Task: estimate the r2SCAN+rVV10 result for a free-standing (101) slab of tetragonal (P42/nmc) ZrO2 with 5 cation layers (hkl in the 3.6 × 3.6 × 5.2 Å cell setting, O → 2 Cl substitution at a coverage of 1 per 45 Å² on each surface) (remark: not checked against measurements).
Answer: average nearest-neighbour bond length in cation plane 1 counted inwards from the surface (mean of upper and lower faces) 2.177 Å, average nearest-neighbour bond length in cation plane 2 counted inwards from the surface (mean of upper and lower faces) 2.157 Å and average nearest-neighbour bond length in cation plane 3 counted inwards from the surface (mean of upper and lower faces) 2.159 Å

Q: What does r2SCAN+rVV10 give for a free-standing (011) film of 8 cation layers cut from non-polar orthorhombic (Pbcn) Hf0.5Zr0.5O2 (indexed on a 4.9 × 5.7 × 5.2 Å cell, Hf and Zr in alternate planes, bare) (remark: not checked against measurements)?
A: The average nearest-neighbour bond length in cation plane 1 starting from the higher-vacuum-level face is 2.015 Å, the average nearest-neighbour bond length in cation plane 2 starting from the higher-vacuum-level face is 2.065 Å, the average nearest-neighbour bond length in cation plane 3 starting from the higher-vacuum-level face is 2.096 Å, the average nearest-neighbour bond length in cation plane 4 starting from the higher-vacuum-level face is 2.084 Å, the average nearest-neighbour bond length in cation plane 5 starting from the higher-vacuum-level face is 2.084 Å and the average nearest-neighbour bond length in cation plane 6 starting from the higher-vacuum-level face is 2.096 Å.

Q: What does r2SCAN+rVV10 give for a freestanding (011)-oriented monoclinic HfO2 (P21/c) thin film with a thickness of 8 cation layers (F substituted for O at 2 F per O, 1 O replaced per 37 Å² on each face) (remark: not checked against measurements)?
A: The average nearest-neighbour bond length in cation plane 1 counted inwards from the surface (mean of upper and lower faces) is 2.072 Å, the average nearest-neighbour bond length in cation plane 2 counted inwards from the surface (mean of upper and lower faces) is 2.121 Å, the average nearest-neighbour bond length in cation plane 3 counted inwards from the surface (mean of upper and lower faces) is 2.122 Å and the average nearest-neighbour bond length in cation plane 4 counted inwards from the surface (mean of upper and lower faces) is 2.123 Å.